Calculations on AlB2-type MgB2 in P6/mmm (+3% shear strain between [1-100] and [11-20]) with CHGNet 0.3.0 (machine-learned potential) (remark: without LO-TO splitting) yield a highest zone-center phonon of 575 cm⁻¹. With DFT-r2SCAN, we obtain for In₄Al₄SbAs₇ in R3m (remark: without LO-TO splitting) a highest zone-center phonon of 372 cm⁻¹. With DFT-PBEsol, we obtain for the rubidium thallium hafnium fluoride RbTlHfF₆ in P312 (remark: without LO-TO splitting) a highest zone-center phonon of 565 cm⁻¹. Calculations on the hafnium titanium sulfide Hf₂TiS₆ in P3̄m1 (+1% biaxial strain in the (0001) plane) with r²SCAN+D3(BJ) (remark: without LO-TO splitting) yield a highest zone-center phonon of 346 cm⁻¹. Calculations on the zirconium nitride ZrN in P6̄2m with DFT-PBEsol (remark: without LO-TO splitting) yield a highest zone-center phonon of 676 cm⁻¹. With EAM (force field), we obtain for the Ti-Pd compound TiPd₂ in I4/mmm (+2% uniaxial strain along [100]) (remark: without LO-TO splitting) a highest zone-center phonon of 232 cm⁻¹. Calculations on Sn₄Zn₂S₃Se₃ in P3m1 with DFT (LDA) (remark: without LO-TO splitting) yield a highest zone-center phonon of 337 cm⁻¹. With DFT-PBEsol, we obtain for ordered GaP₀.₆As₀.₄ in I4̄m2 (remark: without LO-TO splitting) a highest zone-center phonon of 370 cm⁻¹. Calculations on AgTlI2 in I4/mcm (at 3 GPa) with DFT-r2SCAN (remark: without LO-TO splitting) yield a highest zone-center phonon of 143 cm⁻¹. Calculations on Ta5Cu in C2/m with DFT-PBEsol (remark: without LO-TO splitting) yield a highest zone-center phonon of 184 cm⁻¹. With DFT-HSE06, we obtain for the barium platinum oxide Ba₃PtO₄ in I4/mmm (-1% biaxial strain in the (001) plane) (remark: without LO-TO splitting) a highest zone-center phonon of 667 cm⁻¹. Calculations on the niobium tungsten molybdenum selenide NbWMo₂Se₈ in Pmm2 with r²SCAN+D3(BJ) (remark: without LO-TO splitting) yield a highest zone-center phonon of 334 cm⁻¹. With DFT-r2SCAN, we obtain for ordered Hf₀.₇₅Zr₀.₂₅Se₂ in P2/m (remark: without LO-TO splitting) a highest zone-center phonon of 261 cm⁻¹. Calculations on PbZn3SSe3 in P3m1 (on the lattice of CdZn3SSe3) with DFT-HSE06 (remark: without LO-TO splitting) yield a highest zone-center phonon of 327 cm⁻¹. Calculations on Sb2S2Te in R-3m with optB86b-vdW (remark: without LO-TO splitting) yield a highest zone-center phonon of 251 cm⁻¹. Calculations on the silver zinc tin telluride Ag₂ZnSnTe₄ in I4̄ (+0.75% biaxial strain in the (001) plane) with DFT-r2SCAN (remark: without LO-TO splitting) yield a highest zone-center phonon of 178 cm⁻¹. Calculations on In2AlAs2Bi in Imm2 with DFT-PBEsol (remark: without LO-TO splitting) yield a highest zone-center phonon of 313 cm⁻¹. Calculations on InGaS₂Se in Cm (+0.75% biaxial strain in the (001) plane) with DFT-PBEsol (remark: without LO-TO splitting) yield a highest zone-center phonon of 319 cm⁻¹. With MACE-MPA-0 (machine-learned potential), we obtain for CsCu4P3 in R-3m (remark: without LO-TO splitting) a highest zone-center phonon of 303 cm⁻¹. Calculations on RbPS₃ in Immm with DFT-PBEsol (remark: without LO-TO splitting) yield a highest zone-center phonon of 650 cm⁻¹. Calculations on the Zr-Mo-Pd compound Zr₂MoPd in P4/mmm with MACE-MPA-0 (machine-learned potential) (remark: without LO-TO splitting) yield a highest zone-center phonon of 184 cm⁻¹. With DFT-PBEsol, we obtain for the niobium iron nickel silicide NbFeNiSi₂ in I4̄m2 (remark: without LO-TO splitting) a highest zone-center phonon of 554 cm⁻¹. With DFT-r2SCAN, we obtain for β-TeO₃ (+3% uniaxial strain along [0001]) (remark: without LO-TO splitting) a highest zone-center phonon of 826 cm⁻¹. Calculations on LaAuSi in P63/mmc with MACE-MPA-0 (machine-learned potential) (remark: without LO-TO splitting) yield a highest zone-center phonon of 236 cm⁻¹. Calculations on the titanium niobium selenide TiNbSe₄ in P2/m with HSE06+D3(BJ) (remark: without LO-TO splitting) yield a highest zone-center phonon of 342 cm⁻¹. With DFT-PBEsol, we obtain for BeGaAlSe4 in I-4 (remark: without LO-TO splitting) a highest zone-center phonon of 491 cm⁻¹. With DFT-r2SCAN, we obtain for the cesium lead gallium chloride CsPbGaCl₆ in P312 (remark: without LO-TO splitting) a highest zone-center phonon of 273 cm⁻¹. With r²SCAN+D3(BJ), we obtain for the cesium silver osmium oxide CsAgOsO₄ in I4̄ (remark: without LO-TO splitting) a highest zone-center phonon of 870 cm⁻¹. With PBEsol+U, we obtain for the strontium lead fluoride SrPbF₆ in R3̄m (on the lattice of SrGeF6) (remark: without LO-TO splitting) a highest zone-center phonon of 643 cm⁻¹. With rVV10, we obtain for the silver tungsten selenide Ag₂WSe₄ in I4̄2m (remark: without LO-TO splitting) a highest zone-center phonon of 269 cm⁻¹. Calculations on AlTe in Fm-3m (on the lattice of GaTe) with DFT-r2SCAN (remark: without LO-TO splitting) yield a highest zone-center phonon of 118 cm⁻¹. With rev-vdW-DF2, we obtain for Si₄CGe₃ in P4̄m2 (remark: without LO-TO splitting) a highest zone-center phonon of 577 cm⁻¹.